Simulation summary

* elementary step *RuOF₄ + *BH₂ → *RuOF₃ + *BH₂F on the Ru(0001) surface: r²SCAN+rVV10//rev-vdW-DF2 (remark: the same calculation in rev-vdW-DF2 missed its lab check) activation energy relative to the separately adsorbed reactants 0.76 eV